Computed values

Crystal	Space group	System	Theory	Remark	Result
ordered SnS1.4Se0.6	Cm, #8	2D sheet, 2-layer stack	PBE+D3(BJ)	doubtful	electron affinity 5.29 eV
tantalum vanadium carbide (Ta2VC3)	I4/mmm, #139	Sc substitutional on Ta (Sc_Ta), 25% Sc-doped	GGA-PBE	-	density of states within about 0.4 eV of the Fermi level 0.436 states/eV per atom
In	-	(111) film, about 9 Å thick, with Sb for the outermost In	GGA-PBE	-	mean distance to the nearest neighbour 3.070 Å; height between the outermost atoms 6.281 Å; distance from a replaced site to the nearest atom of the rest of the film 2.965 Å
yttrium scandium nitride (YSc2N3)	I4/mmm, #139	-	r²SCAN	doubtful	mean electron mass 0.23 m_e